DFT results

oxygen-vacancy–nitrogen complex near the amorphous SiO2/amorphous InGaZnO4 interface (model no. 2) (z = 1.8 Å into amorphous SiO2, with z = 0 at interface 2) was studied in DFT-r2SCAN (remark: one site in one model; not checked against measurements), where its defect passivation energy, N2 molecule reference, mid-gap Fermi level of amorphous InGaZnO4 (negative = energy released) equals 2.82 eV and its defect passivation energy using NH3 precursor, 3/2 H2 released, mid-gap Fermi level of amorphous InGaZnO4 (negative = energy released) equals 3.81 eV.